Computed values

α-cristobalite SiO$_{2}$(101) with a single-silanol density of 4.9 nm⁻², band of the bend of NH bonded to C and Hf (mixed with the rock of CH3 bonded to N; the higher in wavenumber of 2 such; one mode per cell) at the reacting site after the step O-HfCl3* + MeNH2 → O-HfCl2(NHMe)* + HCl (earlier: HfCl4 binds at O-H and loses Cl as HCl), 1.6 nm² cell
functional: rev-vdW-DF2
remark: such values missed their lab check in r2SCAN+rVV10; the product may have lower forms
harmonic wavenumber: 1313 cm-1

amorphous Si3N4 with 4.3 F and 4.3 NH per nm², Al atom (bonded to 2 C and Cl, and to N of the surface) of intact adsorbed AlMe2Cl, coverage 0.86 per nm²
functional: PBEsol ΔSCF on r2SCAN+rVV10 geometries
remark: not checked against measurements; one small patch, and a learned potential made the glass; the surface is metastable, as it has a lower form
core-level Al 2p3/2 binding-energy shift (relative to Al bonded to 2 C and Cl in gaseous AlMe2Cl): -2.70 eV

vanadium monocarbide in Fm$\bar{3}$m, No. 225, F at a vacancy trap on the V sublattice, F next to 5 V and 10 C, host C displaced off the lattice sites
functional: r2SCAN meta-GGA
remark: run without spin, though r2SCAN would give the crystal moments
shortest F-V distance: 2.21 Å
shortest F-C distance: 2.65 Å
distance of F from the nearest ideal C site (a vacated one): 0.08 Å
distance of F from the nearest vacated V site: 2.2 Å

gaseous TaI2, name: tantalum diiodide
functional: binary-encounter-Bethe (BEB) theory on Hartree-Fock orbitals with an ωB97M-V threshold
remark: not checked against measurements; a ground state's spin is unsure
total electron-impact ionization cross section at 8 eV: 0.0810 Å²
total electron-impact ionization cross section at 10 eV: 0.558 Å²
total electron-impact ionization cross section at 12 eV: 2.22 Å²

cubic Y2O3 in Ia-3, Bi on Y's site, on the Y site with 6 O neighbours at a mean 2.28 Å, net spin 0 μB at charge 0 and 1 μB at charge -1
functional: r2SCAN meta-GGA
remark: one charge is never the lowest (negative U); such values missed their lab check
relaxation energy (charge 0, from the geometry of charge -1): 1.26 eV
Huang Rhys factor (charge 0, from the geometry of charge -1): 52
effective phonon energy (charge 0, along the 0/-1 configuration coordinate): 20 meV
relaxation energy (charge -1, from the geometry of charge 0): 1.04 eV
Huang Rhys factor (charge -1, from the geometry of charge 0): 45
effective phonon energy (charge -1, along the 0/-1 configuration coordinate): 18 meV

ligand-exchange pathway from ZrCl$_{4}$ + In(CH$_{3}$)$_{3}$ to Zr(CH$_{3}$)Cl$_{3}$ + In(CH$_{3}$)$_{2}$Cl in the gas phase
functional: collision-limit rate theory on ωB97M-V//ωB97X-D3(BJ)
remark: not checked against measurements; no saddle was found, and the real rate may be far lower
log10 of an upper bound on the rate constant in cm³ molecule⁻¹ s⁻¹ (100 °C, high-pressure limit): -12.1
log10 of an upper bound on the rate constant in cm³ molecule⁻¹ s⁻¹ (200 °C, high-pressure limit): -11.4
log10 of an upper bound on the rate constant in cm³ molecule⁻¹ s⁻¹ (300 °C, high-pressure limit): -10.9
log10 of an upper bound on the rate constant in cm³ molecule⁻¹ s⁻¹ (400 °C, high-pressure limit): -10.6

SiH$_{3}$CH$_{3}$* splitting into CH$_{3}$* and SiH$_{3}$* on the (111) facet of C54-TiSi$_{2}$, Si-terminated, with 3.7 N(CH$_{3}$)$_{2}$ per nm² preadsorbed, 1.36 nm² cell
functional: RPBE//rev-vdW-DF2
remark: the layer rearranges into a higher form than its reference, and a lower one may exist
reverse activation barrier from the separately adsorbed products: 1.24 eV
energy of the transition state relative to the gas-phase reactant: 2.56 eV

adsorbate-free Ge(100) with buckled Ge-Ge dimers in a p(2×2) arrangement, N atom (bonded to 2 C and Zr, and to Ge of the surface; one of 2 alike) of intact adsorbed ZrCp(NMe2)3, coverage 0.78 per nm²
functional: r2SCAN+rVV10
bond length N-C: 1.48 Å
bond length N-Zr: 2.29 Å
bond length N-Ge (to the surface): 2.12 Å
height above the adsorbate-free surface's top heavy atom: 1.4 Å